r²SCAN gives barium gold silicide (BaAu2Si2) (P4/nmm, #129) a (ρλ)_max (worst transport axis) of 28.8 ×10⁻¹⁶ Ω m².
r²SCAN gives Zr5Ru4Rh intermetallic (P4/mmm, #123) a (ρλ)_max (worst transport axis) of 20.8 ×10⁻¹⁶ Ω m².
r²SCAN predicts that Sc4Pt2Cu (R-3m) has a (ρλ)_max (worst transport axis) of 16.7 ×10⁻¹⁶ Ω m².
r²SCAN predicts that yttrium germanide (Y5Ge3) (I4/mcm, #140) has a (ρλ)_max (worst transport axis) of 43.4 ×10⁻¹⁶ Ω m² and a current spin polarization of 11 %.
r²SCAN predicts that Ca2PdAg6 intermetallic (C2/m, #12) has a (ρλ)_max (worst transport axis) of 16.0 ×10⁻¹⁶ Ω m².
r²SCAN predicts that CaTiPt2Al intermetallic (I-4m2, #119) has a (ρλ)_max (worst transport axis) of 23.9 ×10⁻¹⁶ Ω m².
r²SCAN gives Cu5Al (C2/m) a (ρλ)_max (worst transport axis) of 7.96 ×10⁻¹⁶ Ω m².
r²SCAN predicts that CuAuGa2 intermetallic (Imm2, #44) has a (ρλ)_max (worst transport axis) of 16.0 ×10⁻¹⁶ Ω m².